[r²SCAN] La2Au3Al6 in P-62m, No. 189: La 5d orbital occupancy per atom = 2.2, lanthanum 5d band centre (filled states only, Fermi level at zero) = -2.35 eV, La 4f orbital occupancy per atom = 0.2, lanthanum 4f band centre (filled states only, Fermi level at zero) = -1.85 eV, Au 5d orbital occupancy per atom = 9.5, gold 5d band centre (filled states only, Fermi level at zero) = -5.52 eV
[r2SCAN+U+rVV10] FrMnCl3 in P63/mmc, No. 194: average atomic basin volume of francium from Bader analysis = 40.9 Å3, average atomic basin volume of manganese from Bader analysis = 11.0 Å3, average atomic basin volume of chlorine from Bader analysis = 30.4 Å3
[r2SCAN+rVV10] Rb2CeBr4Cl2 in C2/m, No. 12: volume = 33.3 Å^3/atom
[r²SCAN] LaCo2Cu in R-3m, No. 166: lanthanum electric field gradient (V_zz) = -8.20 ×10²¹ V/m², La-site field-gradient asymmetry parameter = 0.00, modulus of the lanthanum nuclear quadrupole coupling e²Qq/h = 40.8 MHz, highest La NQR frequency = 8.75 MHz, cobalt electric field gradient (V_zz) = 6.84 ×10²¹ V/m², Co-site field-gradient asymmetry parameter = 0.00
[r²SCAN] Hf2V2GeSi in P4mm: average QTAIM charge of Hf = 1.31 e, average QTAIM charge of V = 0.56 e, average QTAIM charge of Ge = -1.84 e, average QTAIM charge of Si = -1.90 e
[r²SCAN] Sr4Ag2Zn in R-3m, No. 166: small-sphere absorption in water over the 400–700 nm range = 46 μm²/μm³, small-sphere absorption in water over the 700–1350 nm range = 6.0 μm²/μm³
[r²SCAN] TiNbCu in P4/nmm, No. 129: spectral extent of optical hyperbolicity = 0.00 eV, mean imaginary part of the interband dielectric function from 800 to 2500 nm = 38
[HSE06] KNiFeF6 in P312, No. 149: calculated band-gap energy = 4.38 eV